Simulation summary

We ran r²SCAN and r²SCAN+rVV10 on C₁₀H₁₆CdN₂O₄S₄ (P1̄, no. 2) and found that its static relative permittivity is 4.

When CuCrV4O12 (C2) is calculated with r²SCAN+U and HSE06, the static relative permittivity is 10.

When Cs₂S₂O₆ (P6₃mc, no. 186) is calculated with r²SCAN, the static relative permittivity is 5.

When marcasite-type OsAs₂ is calculated with r²SCAN, the static relative permittivity is 30.

We ran r²SCAN on Ti(CO₃)₂ (P2₁/c, no. 14) and found that its static relative permittivity is 18.

When CuC2N3 (Cmcm) is calculated with r²SCAN and r²SCAN+rVV10, the static relative permittivity is 6.

When CrWO₄ (Cmmm, no. 65) is calculated with PBEsol+U, the static relative permittivity is 22.

When CaB₂S₄ (Cccm, no. 66) is calculated with r²SCAN, the static relative permittivity is 9.